With r²SCAN, we obtain for Na2AgAuTe2(11-20) (P-6m2) (7.0 Å thin film) an E_vac − E_VBM of 5.21 eV.
With HSE06, we obtain for the (100) surface of InGaPSb (Pmm2) (10.5 Å film) an E_vac − E_VBM of 4.79 eV.
Calculations on a neutral magnesium vacancy (14-fold site) in Mg4Pt2PdAu (R-3m) (32-atom supercell) with r²SCAN yield a density of states N(E) averaged over approximately EF ± 0.4 eV of 0.332 states/eV per atom.
Calculations on Fe substituting for Mo in TaMoN (P4/nmm) (1 in 8) with PBEsol+DMFT yield a largest local d moment surviving at long times in the paramagnet of 0.631 Bohr magnetons and an instantaneous d-shell moment (maximum over sites) of 1.815 Bohr magnetons.
With mBEEF, we obtain for a (110) film of Ta3In (about 7 Å thick, with Pb for the outermost In) a density of states N(E) averaged over approximately EF ± 0.2 eV of 0.872 states/eV per atom.
With r2SCAN+D3(BJ), we obtain for a neutral selenium vacancy (site 2 of 4) in TiPt3Se8 (P-3m1) (36-atom supercell) a mean radial displacement of the defect's first coordination shell (positive outward) of -0.011 Å and a largest displacement magnitude among host-lattice atoms of 0.113 Å.
With HISS, we obtain for Na5InO4(010) (Pmmn) (11.4 Å thin film) (remark: doubtful: it includes the strain energy of another functional's geometry) a specific surface energy of 0.76 J/m^2.
Calculations on a neutral oxygen vacancy (next to 3 Al) in In3AlO6 (P-6m2) (30-atom supercell, elemental reference states) with LDA (remark: doubtful: it includes the strain energy of another functional's geometry) yield a formation energy E_f of 5.63 eV.
With WC, we obtain for Ga2Se2Te (I4_1md) a ΔHf of -0.47 eV atom⁻¹.
With GGA-PBEsol, we obtain for Sb substituting for W in WP2 (C2/m) (1 in 12) a substitution energy of 4.65 eV.
Experiment gives undoped ZrSiO4 (body-centred tetragonal, I41/amd) a band gap of 6.5 eV (approximate). Calculations on a beryllium atom occupying a silicon lattice site in zircon-type ZrSiO4 (1 out of 8) with r²SCAN yield a theoretical max. energy gap near EF of 4.648 eV and a theoretical occupied-unoccupied gap of 0.000 eV.
Calculations on TiWMoAl (F-43m) with r2SCAN+SOC yield a mean atomic volume of 15.5 Å³ per atom.
With PET-MAD-S 1.6 (machine-learned potential), we obtain for Cl substituting for S in Sc2S (P63mc) (1 in 8) a substitution energy of 1.32 eV.
With r²SCAN, we obtain for MnCu5Ge2 (Amm2) (remark: not the ground state) a mean atomic volume of 12.8 Å³ per atom.
Calculations on Zn substituting for Na (site 2 of 2) in KNa2BiBr6 (R3) (1 in 6) with PET-OMat-S (machine-learned potential) yield a substitution energy of 2.84 eV.
Measurements on Ta (Im-3m) find a band gap of 0 eV (a metal, no gap). Calculations on α-Ta with optB88-vdW yield a theoretical band gap of 0.00 eV.
With rVV10, we obtain for a 2D sheet of SbSeCl (R-3m) (3-layer) a harmonic mean of the directional hole effective masses of 1.707 m₀.
With GGA-PBEsol, we obtain for VMoN2(11-20) (P-6m2) (5.6 Å thin film) a WF of 4.37 eV.
Calculations on the (100) surface of ScBiS3 (P21/m) (18.3 Å film) with r²SCAN yield a specific surface energy of 0.61 J/m^2.
With MACE-MPA-0 (machine-learned potential), we obtain for Ga substituting for Pt (site 1 of 2) in D024 TiPt3 (P63/mmc) (1 in 24) a substitution energy of 0.04 eV.
With GGA-PBEsol, we obtain for YSc4N5 (I4/m) a ΔHf of -2.01 eV atom⁻¹.
Calculations on a lead atom occupying a silver lattice site (next to 6 Al and 3 Y) in YAgAl (P31m) (1 out of 9) with GGA-PBEsol yield a density of states N(E) averaged over approximately EF ± 0.4 eV of 0.497 states/eV per atom.
With GGA-PBEsol, we obtain for RbK5P2(11-20) (P3m1) (14.1 Å thin film) a specific surface energy of 0.25 J/m^2.
With mBEEF, we obtain for Ag2HgGeS3Te (Cm) a theoretical band gap of 0.30 eV.
Calculations on an arsenic atom occupying a sulfur lattice site (site 4 of 4) in a sheet of WMo4S4Se6 (12.5% As doping) with HSE06 (remark: doubtful: the k-mesh, or the interpolation on it, may be too coarse) yield a WF of 5.94 eV.
Calculations on Ta6Cr5Mn(001) (Immm) (13.0 Å thin film) with HSE06 yield a density of states N(E) averaged over approximately EF ± 0.2 eV of 0.831 states/eV per atom.
With r2SCAN+rVV10, we obtain for Ga substituting for Mn in RbK2Mn2F7 (I4/mmm) (1 in 4) (remark: not the ground state; doubtful: the moment doesn't fit the electron count, so bands are partly filled on this k-mesh) a theoretical max. energy gap near EF of 0.992 eV and a theoretical occupied-unoccupied gap of 0.000 eV.
Calculations on Ti4SnC2P(11-20) (P-6m2) (7.9 Å thin film) with GGA-PBEsol yield a WF of 3.95 eV.
Calculations on a niobium atom occupying a tungsten lattice site in WTi2O6 (C222) (1 out of 4) with r2SCAN+D3(BJ)-ATM (remark: doubtful: it includes the strain energy of another functional's geometry) yield a substitution energy of -2.90 eV.
Calculations on Cd4HgS4Se (Cm) with GGA-PBEsol yield a ΔHf of -0.54 eV atom⁻¹.
Calculations on Fe2Co2PtNi(10-10) (P-3m1) (3.5 Å thin film) with HSE06 yield a theoretical band gap of 0.00 eV.
Calculations on RhTeBr (P3m1) with r2SCAN+rVV10 yield a lattice parameter a of 3.736 Å and a length of lattice vector c of 6.253 Å.